DFT results

V6SnGe (Pm-3), (001) biaxial strain, ε∥ = +3%, ε⊥ = 0 / PBE / average nearest-neighbor distance: 2.452 angstrom / min. V–1NN distance: 2.315 angstrom / longest V bond length in the first coordination shell: 3.073 angstrom
Ni3GeSi2 (Pm), +2% uniaxial strain along [001], other dimensions held / r2SCAN / average nearest-neighbor distance: 2.343 angstrom / min. Ni–1NN distance: 2.315 angstrom / longest Ni bond length in the first coordination shell: 2.797 angstrom
Ga5As4Sb (I-4m2), lattice parameters set to Ga5P4Sb values / PBEsol / average nearest-neighbor distance: 2.400 angstrom / ⟨dNN⟩ (As site, 4-fold coordination): 2.388 angstrom
Sr3GeS (P3m1), lattice parameters set to Sr3GeSe values / PBEsol / average nearest-neighbor distance: 3.055 angstrom / ⟨dNN⟩ (S site, 7-fold coordination): 3.359 angstrom
Al2AsSb (P-4m2), lattice parameters set to Ga2AsSb values / PBEsol / average nearest-neighbor distance: 2.519 angstrom / ⟨dNN⟩ (Al site, 4-fold coordination): 2.553 angstrom
FeCo2NiB4 (Pm), +2% [010] uniaxial strain, lateral dimensions fixed / PBEsol / average nearest-neighbor distance: 1.959 angstrom / min. Co–1NN distance: 2.032 angstrom / longest Co bond length in the first coordination shell: 2.166 angstrom
Fe3CoNi8 (P2/m), +2.25% [001] uniaxial strain, lateral dimensions fixed / PBE / average nearest-neighbor distance: 2.507 angstrom / min. Fe–1NN distance: 2.497 angstrom / longest Fe bond length in the first coordination shell: 2.579 angstrom
TiMoTe4 (P-6m2), +4.5% shear, axes [11-20] and [0001] / rVV10 / average nearest-neighbor distance: 2.783 angstrom / min. Mo–1NN distance: 2.780 angstrom / longest Mo bond length in the first coordination shell: 2.786 angstrom
CoNi3Ge2Si2 (Pm), +2.4% biaxial strain in the (001) plane, other dimensions held / PBEsol / average nearest-neighbor distance: 2.316 angstrom / min. Ge–1NN distance: 2.339 angstrom / longest Ge bond length in the first coordination shell: 2.845 angstrom
NbWCN (Pmm2), +2.25% shear, axes [010] and [001] / PBE / average nearest-neighbor distance: 2.194 angstrom / min. Nb–1NN distance: 2.238 angstrom / longest Nb bond length in the first coordination shell: 2.260 angstrom
NbTi3Si3Ge (Pm), +1.5% shear, axes [010] and [001] / PBEsol / average nearest-neighbor distance: 2.558 angstrom / min. Nb–1NN distance: 2.565 angstrom / longest Nb bond length in the first coordination shell: 2.968 angstrom
Ge2SbAsTe5 (P3m1), (0001) biaxial strain, ε∥ = +1%, ε⊥ = 0 / rev-vdW-DF2 / average nearest-neighbor distance: 2.973 angstrom / min. Ge–1NN distance: 2.980 angstrom / longest Ge bond length in the first coordination shell: 3.030 angstrom
Fe6Co5Ni (Pmmm), +4.5% shear, axes [010] and [100] / PBEsol / average nearest-neighbor distance: 2.384 angstrom / min. Co–1NN distance: 2.379 angstrom / longest Co bond length in the first coordination shell: 2.466 angstrom
RuCoNiSi6 (P3m1), (0001) biaxial strain, ε∥ = +1.5%, ε⊥ = 0 / PBE / average nearest-neighbor distance: 2.357 angstrom / min. Ru–1NN distance: 2.423 angstrom / longest Ru bond length in the first coordination shell: 2.532 angstrom
BaSrZr2O6 (Amm2), +3.38% shear, axes [100] and [010] / PBEsol / average nearest-neighbor distance: 2.213 angstrom / min. Ba–1NN distance: 2.899 angstrom / longest Ba bond length in the first coordination shell: 3.042 angstrom
zinc-blende BeS (F-43m), +1.5% [001] uniaxial strain, lateral dimensions fixed / r2SCAN / average nearest-neighbor distance: 2.121 angstrom / min. Be–1NN distance: 2.121 angstrom / longest Be bond length in the first coordination shell: 2.121 angstrom